Within r2SCAN, a neutral silicon monovacancy (V_Si) (site 5 of 5) in Ti3Si5C8 (space group Pm, no. 6) (32-atom supercell, elemental reference states) (remark: doubtful: the cell, or its vacuum, may be too small for this result) is found to have a defect formation energy of 6.44 eV.
the (100) AgTlI2 surface (space group I4/mcm, no. 140) (t_film = 8.2 Å) was studied in r2SCAN, where its electron affinity equals 4.13 eV.